Computed values

- Ga<sub>4</sub>NiTi<sub>5</sub> [#123]: MACE-MPA-0 (machine-learned potential) wavenumber of the lowest-lying optical phonon at the Brillouin zone centre (negative if imaginary) 61.30 cm-1
- C<sub>4</sub>Hf<sub>2</sub>TiW [#160]: DFT (PBEsol) wavenumber of the lowest-lying optical phonon at the Brillouin zone centre (negative if imaginary) 83.71 cm-1
- WMnNi2 [I4/mmm]: PET-OMat-S (machine-learned potential) wavenumber of the lowest-lying optical phonon at the Brillouin zone centre (negative if imaginary) 166.8 cm-1
- Au<sub>2</sub>TiZn<sub>2</sub> [#63]: DFT (PBEsol) wavenumber of the lowest-lying optical phonon at the Brillouin zone centre (negative if imaginary) 43.90 cm-1
- C<sub>5</sub>Ta<sub>3</sub>V<sub>2</sub> [#12]: PET-OMAD-S (machine-learned potential) wavenumber of the lowest-lying optical phonon at the Brillouin zone centre (negative if imaginary) 98.71 cm-1
- ScZn<sub>4</sub>Zr<sub>5</sub> [#123]: DFT (PBEsol) wavenumber of the lowest-lying optical phonon at the Brillouin zone centre (negative if imaginary) 54.35 cm-1
- As<sub>2</sub>Cd<sub>2</sub>Ra [#164]: PET-MAD-S 1.6 (machine-learned potential) wavenumber of the lowest-lying optical phonon at the Brillouin zone centre (negative if imaginary) 38.28 cm-1
- PtTa [#51]: EAM (force field) wavenumber of the lowest-lying optical phonon at the Brillouin zone centre (negative if imaginary) -69.54 cm-1
- MoNbTaW [#216]: PET-MAD-S 1.6 (machine-learned potential) wavenumber of the lowest-lying optical phonon at the Brillouin zone centre (negative if imaginary) 143.8 cm-1
- Mg2SnSiAs4 [I-4]: MACE-MPA-0 (machine-learned potential) wavenumber of the lowest-lying optical phonon at the Brillouin zone centre (negative if imaginary) 65.27 cm-1
- HfZrGa2 [I41md]: DFT (PBEsol) wavenumber of the lowest-lying optical phonon at the Brillouin zone centre (negative if imaginary) 62.01 cm-1
- Sn2Zr3Se8 [C2/m]: DFT (PBEsol) wavenumber of the lowest-lying optical phonon at the Brillouin zone centre (negative if imaginary) 39.98 cm-1